* SiS₂, two-dimensional structure: r²SCAN heat of formation -0.77 eV per atom